Computed values

| formula | case | functional | remark | result |
|---|---|---|---|---|
| Mo(110), with half a layer of O in threefold hollows (2×1), then modified (added F: 7.2 per nm²) | recoil ejection of MoO from the surface, kick along the outward normal to the group MoO as a whole with ligands that it shared with its neighbours, which has 10 Mo-Mo, 1 Mo-F, 1 Mo-O and 2 O-Mo bonds to the surface and whose Mo lies 1.42 Å below the highest atom, 1.12 nm² cell at 0 K | r²SCAN | this method missed its lab check on differences between elements' cohesive energies | single-point removal energy of neutral MoO with no geometry optimization 10.75 eV |
| clean Ru(10-10) surface after addition of 13.1 O/nm² | recoil ejection of RuO from the surface, kick along the outward normal to the group RuO as a whole with ligands that it shared with its neighbours, which has 8 Ru-Ru, 2 Ru-O and 2 O-Ru bonds to the surface and whose Ru lies 1.59 Å below the highest atom, 0.92 nm² cell at 0 K | r²SCAN | this method missed its lab check on differences between elements' cohesive energies | single-point removal energy of neutral RuO with no geometry optimization 9.17 eV |
| SH/H co-terminated Ge(100)-(2×1), one of each per dimer, SH aligned on one side of the row | recoil ejection of GeH from the surface, kick along the outward normal to the group GeH as a whole, which has 3 Ge-Ge bonds to the surface and whose Ge lies 2.34 Å below the highest atom, 1.28 nm² cell at 0 K | r²SCAN | this method missed its lab check on differences between elements' cohesive energies | single-point removal energy of neutral GeH with no geometry optimization 5.63 eV |
| initially clean amorphous HfO2 in which O is replaced by 2 F, 2.5 per square nanometre | recoil ejection of HfF from the surface, kick along the outward normal to the group HfF as a whole, which has 2 Hf-O and 2 Hf-F bonds to the surface and whose Hf lies 1.83 Å below the highest atom, 1.19 nm² cell at 0 K | r²SCAN | not checked against measurements; a learned potential made the glass | single-point removal energy of neutral HfF with no geometry optimization 19.51 eV |